Calculated properties

When Zr_Ni at the Σ3 (111)[1-10] STGB in CsCl-type NiAl (solute concentration at the boundary of 1 atom/0.57 nm²) is calculated with r2SCAN meta-GGA (remark: not checked against measurements), the impurity segregation energy at the most favourable site with respect to a substitutional lattice site in bulk NiAl (negative = exothermic) is -0.94 eV.